{"formula": "gaseous As(iPr)Cl2", "case": "name: dichloro(isopropyl)arsine", "xc": "G0W0@ωB97X-D3(BJ)//ωB97X-D3(BJ)", "remark": "not checked against measurements", "EB of occupied level 13 (numbered from the HOMO, degenerate levels grouped) [eV]": 20.5, "EB of occupied level 14 (numbered from the HOMO, degenerate levels grouped) [eV]": 22.8, "EB of occupied level 15 (numbered from the HOMO, degenerate levels grouped) [eV]": 24.8, "EB of occupied level 16 (numbered from the HOMO, degenerate levels grouped) [eV]": 25.1, "EB of occupied level 17 (numbered from the HOMO, degenerate levels grouped) [eV]": 26.2}
{"formula": "amorphous oxide with a metal composition of In:Ga:Zn = 1:4:1", "case": "Ga atom (bonded to 4 O; 3.22 Å from the defect) at interstitial H (charge +1; as a hydroxyl; nearest metals Ga at 2.3 Å, In at 2.8 Å, Ga at 3.0 Å, Zn at 3.1 Å and Ga at 3.2 Å)", "xc": "HSE06 on r2SCAN geometries", "remark": "such values missed their lab check; a learned potential made the glass; includes a lasting rearrangement of the glass", "gallium-71 quadrupolar coupling C_Q [MHz]": 9.2}
{"formula": "SiC", "sg": "P63mc, #186", "case": "V substituting for Si at an a-type threading edge dislocation (TED), 4H crystal, dislocation running along [0001], b = 1/3⟨11-20⟩, plane of glide (1-100), energetically preferred core of those found, line coverage of one defect per 10.1 Å", "xc": "r2SCAN", "remark": "an electronic state is unsure", "nearest-neighbor distance of V in bulk, q = 0 [Å]": 1.96, "Löwdin charge of V in the bulk, charge state 0 [e]": 1.13, "local magnetic moment of V in the bulk host, charge state 0 (Hirshfeld partitioning) [μB]": 0.92, "defect-induced volume change upon relaxation in the bulk, charge 0 [Å^3]": 3.9}
{"formula": "clean c-TaN(100) with a distorted structure", "case": "surface Ta atom (bonded to 5 N, and to I of the adsorbate; 0.6 Å below the adsorbate-free surface's top heavy atom; one of 2 alike) beside reacted HI (split into I (on Ta) and H (on Ta)), adsorbed at an areal density of 0.65/nm²", "xc": "r2SCAN ΔSCF on r2SCAN+rVV10 geometries", "remark": "its lab check passed, but had no case like this; the thin slab distorts; the surface is metastable, as it has a lower form; the slab is probably too thin, so it may be 0.4 eV off; its calibration, in a metal, may not carry over; other products may be lower", "Ta 4f7/2 binding energy (referenced to the Fermi level, calibrated to one measured line) [eV]": 23.81}
{"formula": "Mo(110) with half a monolayer of O adsorbed at three-fold hollows in a (2×1) pattern", "case": "C atom (in C6H14N; bonded to H, N and 2 C; C-N 1.49 Å, C-C 1.53 to 1.54 Å) of the adsorbed product of the step SiH3(NiPr2) → SiH3* + NiPr2*, adsorbed at an areal density of 0.89/nm²", "xc": "r2SCAN+rVV10", "remark": "the product may have lower forms", "bond distance R(C–H) [Å]": 1.12, "height z (z = 0 at the top heavy atom of the adsorbate-free surface) [Å]": 1.6}
{"formula": "reaction Ir(CH2CHCHCH2)(Cp)* → Ir(CH2CHCHCH2)* + (Cp)* on Ir(111) precovered with 5.6 CO per nm²", "case": "surface cell area 1.61 nm²", "xc": "RPBE//rev-vdW-DF2", "remark": "the saddle is mainly another motion than the bond's breaking; the reactant is unbound in this method, so this means little", "activation energy from the adsorbed reactant [eV]": 1.77}
{"formula": "thermal ALD of Ru on Ru(10-15) from Ru(cymene)(chd), then H2O", "case": "doses: 10 Pa for 2 s then 100 Pa for 10 s, with 5 s purges, chd: 1,3-cyclohexadiene, cymene: p-cymene", "xc": "a mean-field microkinetic model on r2SCAN+rVV10//rev-vdW-DF2 (worse than guessing on published processes)", "remark": "this model missed its lab check; every site acts as a step edge in the model; the precursor already loosens a ligand as it lands; the model has no sink for the precursor's carbon, so any that stays limits growth; self-limited growth", "net areal density of Ru atoms added per cycle at 300 °C [atoms/nm²]": 0.49}
{"formula": "C impurity at the coincidence interface of (111)-oriented Cu and (110)-oriented W", "case": "areal solute density 1/1.11 nm⁻², commensurate 10:8 surface cells, θ = 5.3°, ε(W) = -0.3%, -2.3%", "xc": "RPBE", "remark": "the same calculation in r2SCAN missed its lab check; an idealized interface, with no sites tried inside the W; the conductor would break within itself first", "solute-induced change in the work of separation per solute atom in the Rice-Wang model, solute on the Cu side after fracture (negative = embrittling) [eV]": 1.72}
{"formula": "pristine W(110)", "case": "surface W atom (bonded to 10 W, and to C and O of the adsorbate; level with the adsorbate-free surface's top heavy atom; one of 2 alike) beside the adsorbed product of the step Co(C5H5)(CO)* → Co(C5H5)* + CO* (earlier: CoCp(CO)2 dissociates at its bond to CO), adsorbed at an areal density of 0.88/nm²", "xc": "r2SCAN+rVV10", "remark": "the product may have lower forms", "minimum W–W bond length [Å]": 2.69, "maximum W–W bond length [Å]": 3.19, "distance from surface W to the bonded C atom of the adsorbate [Å]": 2.26, "distance from surface W to the bonded O atom of the adsorbate [Å]": 2.43}
{"formula": "cubic Sc2O3", "case": "Zr_{Sc}, 6-coordinate Sc site, mean Sc–O bond length 2.12 Å, spin-only moments 1 μB (charge 0) and 0 μB (charge -1)", "xc": "HSE06 + one-dimensional multiphonon theory", "remark": "one charge is never the lowest (negative U); such values missed their lab check badly, and real capture can be far faster", "direct NMP electron capture cross section, 300 K, charge state 0 [cm²]": 4.8e-16, "direct NMP electron capture cross section, 150 K, charge state 0 [cm²]": 5.2e-16, "direct NMP electron capture cross section, 450 K, charge state 0 [cm²]": 4.8e-16, "nonradiative electron capture coefficient at 300 K, direct multiphonon emission, for a center initially in charge state 0 [cm³/s]": 5.4e-09, "Ea of the electron capture cross section around 300 K, defect initially in charge state 0 [eV]": 0.00}
{"formula": "ring opening of adsorbed cyclo[C(CHCH)CCCHCH] to adsorbed CHCHCCHCHCC on Al-terminated NiAl(100)", "xc": "rev-vdW-DF2", "remark": "not checked against measurements", "surface reaction energy ΔE, each adsorbate in its own cell [eV]": 0.37}
{"formula": "amorphous GaZnO_x (Ga/Zn = 2/1)", "case": "O atom (bonded to 2 Ga and 1 Zn; 2.71 Å from the defect) at interstitial H (charge -1; as a hydroxyl; nearest metals Ga at 2.4 Å, Ga at 2.6 Å, Ga at 2.8 Å, Ga at 2.9 Å and Ga at 3.1 Å)", "xc": "r2SCAN", "remark": "not checked against measurements; a learned potential made the glass; metals trap two of the electrons; without the cell's charged background, about 0.2 eV higher per unit of positive charge; with the core hole its sign may differ", "O 1s BE shift (initial state only) vs. mean O BE of the defect-free film [eV]": -0.54, "O 1s binding energy shift without final-state effects, relative to the same atom in the absence of the defect [eV]": -0.48}
{"formula": "sapphire (Al2O3)", "case": "N_{O}–Ga_{Al} complex, charge +2, spin 1/2, about C1 symmetry, nucleus: Al with 6 O at 1.84 to 2.04 Å, 2.88 Å from the atom with the most spin", "xc": "HSE06", "remark": "the isotropic part lacks core polarization", "isotropic ²⁷Al HFCC [MHz]": 14.3, "²⁷Al anisotropic hyperfine constant b (A∥ = a + 2b) [MHz]": 2.16}
{"formula": "otherwise clean Si(001)-2×1 with in-plane strain ε∥ = −3.0%", "case": "reaction SiH2Cl* → SiH2* + Cl* (decomposition of an adsorbed fragment; the group's Cl moves to a surface Si atom that is three or more bonds from its site, and its Si atom bonds to a surface Si atom that is two bonds from its site) at the two atoms of one dimer (Si-SiH2Cl and Si-Cl), 2.22 nm² surface cell", "xc": "rev-vdW-DF2//r2SCAN+rVV10", "remark": "r2SCAN+rVV10 missed its lab check on barriers; a state with two lone dangling bonds may have a lower, spin-polarized form; the reference surface relaxed to a lower form", "barrier height [eV]": 0.36, "reverse barrier [eV]": 0.56}
{"formula": "tungsten interstitial in amorphous LaAlO3", "case": "in charge state 0, mean value across supercells", "xc": "PBEsol on r2SCAN geometries", "remark": "not checked against measurements; a learned potential made the glass", "diffusion barrier for 10 Å of travel starting at the global-minimum site [eV]": 2.61}
{"formula": "monoclinic HfO2", "sg": "P21/c, #14", "case": "Sn_{Hf}–N_{O} complex, charge 0, spin 1/2, on the O site with 3 Hf at a mean 2.08 Å, about C1 symmetry, nucleus: O with 4 Hf at 2.13 to 2.25 Å, 2.98 Å from the atom with the most spin", "xc": "r2SCAN on HSE06 geometries", "remark": "this charge is never the stable one; in a test radical the isotropic part was over 25% off the all-electron value", "¹⁷O A_iso [MHz]": -5.22, "anisotropic ¹⁷O hyperfine coupling constant b (A∥ = a + 2b) [MHz]": -2.54}